1. Cu3VSe4 in P-43m: DFT (r2SCAN) density ρ 5.32 g/cm3, formation energy with respect to competing phases -124 meV per atom, crystal binding energy relative to isolated atoms 3.88 eV/atom